- CsRbPb2Cl6 [Pmn21, no. 31]: PBEsol hole effective mass mh* harmonically averaged over directions 1.703 m_0, G_Hill 7.96 GPa, Hill Young's modulus EH 20.68 GPa, Poisson's ratio (Hill) 0.299, polycrystalline P-wave velocity 2.494 km/s